Simulation summary

Q: What does r²SCAN give for the (01-15) surface of Nb4Re (R-3m)?
A: The work function is 4.5 eV.

Task: estimate the r²SCAN result for the (110) surface plane of Li4Pr3Ge4 (Immm).
Answer: work function 2.6 eV

Q: What does r²SCAN give for the (100) surface plane of Ho3Co4Ga4 (Immm)?
A: The work function is 3.5 eV.

Q: What does r²SCAN give for the (114) surface plane of Ti12SnSb3 (Pmmm)?
A: The work function is 3.6 eV.

Q: What does r²SCAN give for the (110) surface plane of MoSi2-type Ti2Pd (I4/mmm)?
A: The work function is 4.1 eV.

Q: What does r2SCAN+rVV10 give for the (20-1) surface of RbAu2Sb2 (C2/m)?
A: The work function is 2.7 eV.

Q: What does r2SCAN+rVV10 give for the (10-12) surface plane of Fe3Al2Ge (P63/mmc)?
A: The work function is 4.2 eV.

Q: What does r²SCAN give for the (001) surface plane of Zr4RuPd (P4/mmm)?
A: The work function is 4.2 eV.

Q: What does r²SCAN give for the (13-41) surface plane of La3Au4 (R-3)?
A: The work function is 3.1 eV.

Task: estimate the r²SCAN result for the (010) surface plane of Sc5Te3 (Pnma).
Answer: work function 3.4 eV

Task: estimate the r2SCAN+rVV10 result for the (211) surface plane of antiperovskite La3AlN.
Answer: work function 2.6 eV

Task: estimate the r²SCAN result for the (10-11) surface plane of Cu17Sn2 (R-3m).
Answer: work function 4.4 eV

Task: estimate the r²SCAN result for the (001) surface plane of SrAg2In2 (Pnma).
Answer: work function 3.2 eV

Task: estimate the r²SCAN result for the (111) surface of Ho2NiIn (Cmcm) (no spin).
Answer: work function 3.5 eV

Task: estimate the r2SCAN+rVV10 result for the (111) surface of Sc3HgS (Pnma).
Answer: work function 3.1 eV

In experiments on the (0001) surface of Os (P63/mmc), the work function is 5.59 eV (single crystal, (0001) face).
Task: estimate the r²SCAN result for the (0001) surface plane of hexagonal close-packed osmium.
Answer: work function 5.3 eV

Task: estimate the r2SCAN+rVV10 result for the (40-1) surface of SrCu2Sn2 (C2/m).
Answer: work function 3.6 eV

Task: estimate the r²SCAN result for the (221) surface plane of Ni2ZrAl (Fm-3m) (non-spin-polarized).
Answer: work function 3.6 eV

Task: estimate the r²SCAN result for the (01-12) surface plane of Co3In2 (R-3m).
Answer: work function 4.3 eV

Task: estimate the r²SCAN result for the (001) surface of SrGaN (P4/nmm).
Answer: work function 1.4 eV

Q: What does r2SCAN+rVV10 give for the (01-12) surface plane of ScTi2N2 (P-3m1)?
A: The work function is 3.2 eV.

Q: What does r2SCAN+rVV10 give for the (001) surface plane of La3N2 (C2/m)?
A: The work function is 3.5 eV.

Q: What does r²SCAN give for the (010) surface of Ta4MoFe (Cmmm)?
A: The work function is 3.9 eV.

Task: estimate the r²SCAN result for the (20-21) surface of CaPd5 (P6/mmm).
Answer: work function 4.2 eV

Task: estimate the r²SCAN result for the (110) surface plane of pyrochlore Tl2Mn2O7.
Answer: work function 6.2 eV

Q: What does r²SCAN give for the (010) surface plane of Nb4B3C2 (Cmcm)?
A: The work function is 3.1 eV.

Q: What does r2SCAN+rVV10 give for the (110) surface plane of Sr3Zn (P4/mmm)?
A: The work function is 2.7 eV.

Task: estimate the PBEsol result for the (102) surface of ScSnO (P4/nmm).
Answer: work function 4.0 eV

Q: What does r²SCAN give for the (30-31) surface plane of YPt2Zn3 (P6/mmm)?
A: The work function is 3.9 eV.

Q: What does r²SCAN give for the (150) surface plane of SmMgCo (Cmcm)?
A: The work function is 3.4 eV.

Task: estimate the r²SCAN result for the (101) surface plane of HfMoN2 (Pnma).
Answer: work function 3.7 eV

Q: What does r²SCAN give for the (10-10) surface plane of InHf4N3 (P63/mmc)?
A: The work function is 3.3 eV.